Simulation summary

* intermetallic CaPd$_{2}$In$_{2}$ (space group P4/nmm): r2SCAN imaginary part of the interband dielectric function at 3 eV 5.2, imaginary part of the interband dielectric function at 5 eV 5.2
* intermetallic CaPdAu$_{6}$ (space group P4/mmm): r2SCAN imaginary part of the interband dielectric function at 0.5 eV 83, imaginary part of the interband dielectric function at 0.75 eV 48, imaginary part of the interband dielectric function at 1 eV 25, imaginary part of the interband dielectric function at 1.25 eV 16, imaginary part of the interband dielectric function at 1.5 eV 13, imaginary part of the interband dielectric function at 2 eV 9.9
* intermetallic Ba$_{2}$PdAu$_{3}$Zn$_{4}$ (space group P$\bar{4}$m2): r2SCAN imaginary part of the interband dielectric function at 0.5 eV 72, imaginary part of the interband dielectric function at 0.75 eV 36, imaginary part of the interband dielectric function at 1 eV 35, imaginary part of the interband dielectric function at 1.25 eV 29, imaginary part of the interband dielectric function at 1.5 eV 23, imaginary part of the interband dielectric function at 2 eV 13
* intermetallic Pd$_{2}$Au$_{3}$Ga$_{2}$ (space group C2/m): r2SCAN imaginary part of the interband dielectric function at 0.5 eV 71, imaginary part of the interband dielectric function at 0.75 eV 41, imaginary part of the interband dielectric function at 1 eV 26, imaginary part of the interband dielectric function at 1.25 eV 18, imaginary part of the interband dielectric function at 1.5 eV 13, imaginary part of the interband dielectric function at 2 eV 9.7
* intermetallic Mg$_{8}$PtBi$_{2}$ (space group C2/m): r2SCAN imaginary part of the interband dielectric function at 0.5 eV 43, imaginary part of the interband dielectric function at 0.75 eV 40, imaginary part of the interband dielectric function at 1 eV 33, imaginary part of the interband dielectric function at 1.25 eV 28, imaginary part of the interband dielectric function at 1.5 eV 24, imaginary part of the interband dielectric function at 2 eV 19
* titanium germanide Ti$_{3}$Ge (space group Pmmn): r2SCAN imaginary part of the interband dielectric function at 3 eV 16, imaginary part of the interband dielectric function at 5 eV 8.7
* titanium iron silicide Ti$_{2}$Fe$_{3}$Si (space group P6$_{3}$/mmc): r2SCAN imaginary part of the interband dielectric function at 0.5 eV 84, imaginary part of the interband dielectric function at 0.75 eV 51, imaginary part of the interband dielectric function at 1 eV 46, imaginary part of the interband dielectric function at 1.25 eV 40, imaginary part of the interband dielectric function at 1.5 eV 33, imaginary part of the interband dielectric function at 2 eV 28
* calcium yttrium ruthenium silicide CaYRu$_{2}$Si$_{4}$ (space group Pm): r2SCAN imaginary part of the interband dielectric function at 0.5 eV 46, imaginary part of the interband dielectric function at 0.75 eV 26, imaginary part of the interband dielectric function at 1 eV 21, imaginary part of the interband dielectric function at 1.25 eV 16, imaginary part of the interband dielectric function at 1.5 eV 15, imaginary part of the interband dielectric function at 2 eV 12
* magnesium palladium phosphide MgPdP (space group P2$_{1}$/m): r2SCAN imaginary part of the interband dielectric function at 0.5 eV 52, imaginary part of the interband dielectric function at 0.75 eV 30, imaginary part of the interband dielectric function at 1 eV 19, imaginary part of the interband dielectric function at 1.25 eV 19, imaginary part of the interband dielectric function at 1.5 eV 12, imaginary part of the interband dielectric function at 2 eV 6.3
* intermetallic Y$_{2}$Cu$_{3}$Zn$_{2}$ (space group C2/m): r2SCAN imaginary part of the interband dielectric function at 0.5 eV 86, imaginary part of the interband dielectric function at 0.75 eV 60, imaginary part of the interband dielectric function at 1 eV 40, imaginary part of the interband dielectric function at 1.25 eV 26, imaginary part of the interband dielectric function at 1.5 eV 19, imaginary part of the interband dielectric function at 2 eV 13
* potassium iron technetium oxide KFeTc$_{2}$O$_{8}$ (space group C2/m): r²SCAN+U imaginary part of the interband dielectric function at 0.5 eV 11, imaginary part of the interband dielectric function at 0.75 eV 0.66, imaginary part of the interband dielectric function at 1 eV 1.2, imaginary part of the interband dielectric function at 1.25 eV 4.3, imaginary part of the interband dielectric function at 1.5 eV 1.3, imaginary part of the interband dielectric function at 2 eV 0.45
* intermetallic LaPt$_{2}$CuGa (space group I$\bar{4}$m2): r2SCAN imaginary part of the interband dielectric function at 3 eV 13, imaginary part of the interband dielectric function at 5 eV 6.0
* intermetallic Y$_{3}$Zn$_{2}$In$_{4}$ (space group C2/m): r2SCAN imaginary part of the interband dielectric function at 3 eV 15, imaginary part of the interband dielectric function at 5 eV 7.2
* intermetallic Mg$_{4}$MoRh$_{5}$ (space group P4/mmm): r2SCAN imaginary part of the interband dielectric function at 3 eV 12, imaginary part of the interband dielectric function at 5 eV 6.6
* La2Pd3AuAl4 (space group P-4m2): r2SCAN imaginary part of the interband dielectric function at 0.5 eV 84, imaginary part of the interband dielectric function at 0.75 eV 46, imaginary part of the interband dielectric function at 1 eV 31, imaginary part of the interband dielectric function at 1.25 eV 24, imaginary part of the interband dielectric function at 1.5 eV 16, imaginary part of the interband dielectric function at 2 eV 12
* intermetallic SrAu$_{3}$In$_{4}$ (space group P4/mmm): r2SCAN imaginary part of the interband dielectric function at 3 eV 10, imaginary part of the interband dielectric function at 5 eV 3.3
* intermetallic Ni$_{2}$AuZn$_{8}$ (space group C2/m): r2SCAN imaginary part of the interband dielectric function at 0.5 eV 65, imaginary part of the interband dielectric function at 0.75 eV 48, imaginary part of the interband dielectric function at 1 eV 31, imaginary part of the interband dielectric function at 1.25 eV 22, imaginary part of the interband dielectric function at 1.5 eV 22, imaginary part of the interband dielectric function at 2 eV 23
* intermetallic CaMgPd (space group Pnma): r2SCAN imaginary part of the interband dielectric function at 0.5 eV 71, imaginary part of the interband dielectric function at 0.75 eV 53, imaginary part of the interband dielectric function at 1 eV 33, imaginary part of the interband dielectric function at 1.25 eV 24, imaginary part of the interband dielectric function at 1.5 eV 22, imaginary part of the interband dielectric function at 2 eV 10
* lithium silver germanide Li$_{4}$AgGe (space group Cmcm): r2SCAN imaginary part of the interband dielectric function at 3 eV 6.3, imaginary part of the interband dielectric function at 5 eV 4.8
* intermetallic PrNiIn$_{4}$ (space group Cmcm): r2SCAN imaginary part of the interband dielectric function at 0.5 eV 73, imaginary part of the interband dielectric function at 0.75 eV 50, imaginary part of the interband dielectric function at 1 eV 42, imaginary part of the interband dielectric function at 1.25 eV 34, imaginary part of the interband dielectric function at 1.5 eV 30, imaginary part of the interband dielectric function at 2 eV 26
* intermetallic CaNi$_{2}$In$_{9}$ (space group P6/mmm): r2SCAN imaginary part of the interband dielectric function at 0.5 eV 87, imaginary part of the interband dielectric function at 0.75 eV 71, imaginary part of the interband dielectric function at 1 eV 63, imaginary part of the interband dielectric function at 1.25 eV 57, imaginary part of the interband dielectric function at 1.5 eV 44, imaginary part of the interband dielectric function at 2 eV 23
* monoclinic Ba₂SrLaS₄ (space group P2/m, monoclinic): r²SCAN+rVV10 imaginary part of the interband dielectric function at 3 eV 0.08, imaginary part of the interband dielectric function at 5 eV 4.7
* scandium copper silicide Sc$_{3}$Cu$_{4}$Si$_{4}$ (space group Immm): r2SCAN imaginary part of the interband dielectric function at 0.5 eV 38, imaginary part of the interband dielectric function at 0.75 eV 22, imaginary part of the interband dielectric function at 1 eV 19, imaginary part of the interband dielectric function at 1.25 eV 17, imaginary part of the interband dielectric function at 1.5 eV 20, imaginary part of the interband dielectric function at 2 eV 21
* Na3Sr(BO3)2 (space group P-3m1): r2SCAN imaginary part of the interband dielectric function at 0.5 eV 0.00, imaginary part of the interband dielectric function at 0.75 eV 0.00, imaginary part of the interband dielectric function at 1 eV 0.27, imaginary part of the interband dielectric function at 1.25 eV 2.7, imaginary part of the interband dielectric function at 1.5 eV 1.5, imaginary part of the interband dielectric function at 2 eV 0.34
* intermetallic MgIn (space group Cm): r2SCAN imaginary part of the interband dielectric function at 3 eV 4.5, imaginary part of the interband dielectric function at 5 eV 0.96
* silver gold antimonide Ag$_{7}$Au$_{3}$Sb (space group P3m1): r2SCAN imaginary part of the interband dielectric function at 3 eV 6.8, imaginary part of the interband dielectric function at 5 eV 4.2
* yttrium palladium copper arsenide Y$_{2}$Pd$_{4}$CuAs$_{3}$ (space group P$\bar{4}$m2): r2SCAN imaginary part of the interband dielectric function at 0.5 eV 62, imaginary part of the interband dielectric function at 0.75 eV 44, imaginary part of the interband dielectric function at 1 eV 28, imaginary part of the interband dielectric function at 1.25 eV 20, imaginary part of the interband dielectric function at 1.5 eV 18, imaginary part of the interband dielectric function at 2 eV 13
* intermetallic CaPd$_{2}$Zn$_{2}$ (space group I4/mmm): r2SCAN imaginary part of the interband dielectric function at 0.5 eV 66, imaginary part of the interband dielectric function at 0.75 eV 57, imaginary part of the interband dielectric function at 1 eV 41, imaginary part of the interband dielectric function at 1.25 eV 32, imaginary part of the interband dielectric function at 1.5 eV 23, imaginary part of the interband dielectric function at 2 eV 11
* intermetallic AgAu$_{5}$Zn$_{2}$ (space group Pbam): r2SCAN imaginary part of the interband dielectric function at 3 eV 10, imaginary part of the interband dielectric function at 5 eV 4.3
* Ba2Zn5Ge3 (space group Ibam): r2SCAN imaginary part of the interband dielectric function at 3 eV 17, imaginary part of the interband dielectric function at 5 eV 6.9
* intermetallic Hf$_{5}$In$_{2}$Al (space group I4/mmm): r2SCAN imaginary part of the interband dielectric function at 0.5 eV 61, imaginary part of the interband dielectric function at 0.75 eV 40, imaginary part of the interband dielectric function at 1 eV 35, imaginary part of the interband dielectric function at 1.25 eV 31, imaginary part of the interband dielectric function at 1.5 eV 22, imaginary part of the interband dielectric function at 2 eV 20
* Sb$_{4}$Te$_{3}$ (space group R$\bar{3}$m): r²SCAN+rVV10 imaginary part of the interband dielectric function at 3 eV 13, imaginary part of the interband dielectric function at 5 eV 3.3